Calculations on an O atom (bonded to Mo) of intact adsorbed MoO2Cl2 on hydroxylated (-111) facet of m-HfO2 bearing 2.3 terminal and 2.3 bridging OH groups plus 2.3 adsorbed H2O per nm² (adsorption density 0.76 nm⁻²) with r2SCAN on r2SCAN+rVV10 geometries (remark: a bond of the surface opens) yield a Bader atomic charge q(O) in the electronic ground state of -0.77 e, a Bader charge of O with the core hole (hole charge included) of -0.53 e and a number of electrons gained by the adsorbate on core-hole formation from Bader analysis, which overestimates the charge transfer of 0.35.